Simulation summary

PBEsol ΔSCF on r²SCAN+rVV10 geometries predicts that a surface Ga atom (bonded to 4 O, and to O of the adsorbate; 2.2 Å below the adsorbate-free surface's top heavy atom) beside intact adsorbed RuO4 on bare non-crystalline InGaZnO₄ (coverage 0.86 × 10¹⁴ cm⁻²) (remark: its lab check passed, but had no case like this; one small patch, and a learned potential made the glass) has a Ga 2p3/2 BE shift from the substrate signal of 0.56 eV.